Simulation summary

formula	system	functional	remark	stable charge with the Fermi level at the VBM of 4H-SiC [e]	stable charge with the Fermi level at the CBM of 4H-SiC [e]
a Si vacancy with added H near the interface of SiO2 on the polar faces of 4H-SiC	3.2 Å into the 4H-SiC from interface 1, the Si face, (0001), of 4H-SiC against SiO2	HSE06	one site in one model; shallow levels aren't counted; the passivant doesn't stay bonded at the defect; the defect moves or rebonds away from this site	3	-3